Within vdW-DF-cx, Ga2Pu (P6/mmm, hexagonal) is found to have a density of states within about 0.4 eV of the Fermi energy of 1.931 states/eV per atom, a spin polarisation near the Fermi level of 69.36 % and a largest local spin magnetic moment μ_spin of 5.214 Bohr magnetons.
ZrCa2SiO6 (P4/mmm, tetragonal) (1/1 SL) was studied in HSE06, where its formation energy from the elements equals -3.0 eV/atom.
Within PBEsol, Al3Cu2 (P-3m1, trigonal) is found to have a mean atomic volume of 14 Å^3/atom.
Within HSE06, AuNiZrSi2 (I-4m2, tetragonal) is found to have a density of states within about 0.4 eV of the Fermi energy of 0.267 states/eV per atom.
Within PBEsol, Rb2Sn2AsBi (P3m1, trigonal) is found to have a mean atomic volume of 36 Å^3/atom.
Within PBEsol+DMFT, Ru2Al2Cu (P4/m, tetragonal) (1/1 SL) is found to have a largest long-lived d-shell local moment in the paramagnetic state of 0.118 Bohr magnetons, a maximum short-time (τ = 0) d-shell moment of 1.401 Bohr magnetons and a quasiparticle mass enhancement 1/Z of 1.195.
CoIr2Si2 (P-3m1) was studied in PBEsol, where its mean atomic volume equals 13 Å^3/atom.
CeAuSbBi (Pmm2) was studied in PBEsol+D3(BJ), where its largest local spin magnetic moment μ_spin equals 0.505 Bohr magnetons.
In the lab, LaAl2 (Fd-3m) shows a C11 of 144 GPa. cubic Laves phase LaAl2 (Fd-3m) was studied in PBEsol, where its density of states within about 0.4 eV of the Fermi energy equals 0.595 states/eV per atom, its isotropic shear modulus μ (Hill approximation) equals 48.64 GPa, its Young's modulus E in the Hill approximation equals 119.0 GPa, its c11 equals 146.6 GPa, its c12 equals 34.38 GPa and its c44 equals 44.22 GPa.
Within r2SCAN, Ni2BC (C2/m, monoclinic) (2/2 SL) is found to have a formation energy from the elements of 0.2 eV/atom.
Within PBEsol, RhIrFe2Ti4 (P4/mmm, tetragonal) (1/1 SL) is found to have a net magnetization of 0.2 μB/atom.
Within MACE-MPA-0 (machine-learned potential), Ga2CoMgSr (P4/mmm, tetragonal) is found to have a c44 of 15.61 GPa, a max. Γ phonon freq. (computed cell) of 351.8 cm⁻¹, an isotropic Poisson ratio (VRH) of 0.252, a longitudinal sound velocity vl (polycrystalline) of 4.509 km s⁻¹, a shear sound speed (polycrystalline) of 2.596 km s⁻¹ and a Debye temperature ΘD from the average sound velocity of 309.7 K.
Ti2SeS (P-3m1, trigonal) (4/4 SL) was studied in r2SCAN, where its ρ equals 5.375 g/cm^3, its average nearest-neighbour interatomic distance equals 2.527 Å, its a equals 3.350 Å, its lattice constant c equals 26.30 Å, its average distance between Se and its 6 nearest neighbours equals 2.586 Å and its average distance between S and its 6 nearest neighbours equals 2.491 Å.
marcasite-type RuN2 was studied in WC, where its calculated band gap equals 0.0 eV.
WLi2S3 (R-3c, rhombohedral) was studied in PBEsol, where its formation energy from the elements equals -0.9 eV/atom.
Ca2SiGeO6 (Fm-3m, cubic) (1/1 SL) was studied in RPA@r2SCAN, where its formation energy from the elements equals -2.8 eV/atom.
Within r2SCAN, ZnY3N (P4/mmm, tetragonal) is found to have a mean atomic volume of 21 Å^3/atom.
FeCoYGe2 (I-4m2, tetragonal) was studied in r2SCAN-L (remark: doubtful: it includes the strain energy of another functional's geometry), where its formation energy from the elements equals -0.5 eV/atom.
CoRuSc4 (I422, tetragonal) was studied in HISS, where its calculated band gap equals 0.0 eV.
Within r2SCAN, Ni2Ti2SiGe (P21/m, monoclinic) (2/2 SL) is found to have an average distance between Si and its 9 nearest neighbours of 2.474 Å and an average distance between Ge and its 9 nearest neighbours of 2.516 Å.
Experiment gives ZnTiO3 (R-3) a formation enthalpy of -309.1 kcal/mol (298 K). Within MACE-MPA-0+D3(BJ) (machine-learned potential), LiNbO3-type ZnTiO3 (R3c) is found to have a formation energy from the elements of -2.5 eV/atom.
Within PBEsol, Ir2Ti2ZrHf (Imm2, orthorhombic) (1/1 SL) is found to have a formation energy from the elements of -0.8 eV/atom.
Within r2SCAN, SnHg2GeAs2P2 (C2, monoclinic) (1/1 SL) is found to have an average distance between P and its 4 nearest neighbours of 2.510 Å and an average distance between As and its 4 nearest neighbours of 2.591 Å.
CrHfCN (Pmma) (2 + 2 superlattice) was studied in PBEsol, where its average distance between C and its 6 nearest neighbours equals 2.170 Å.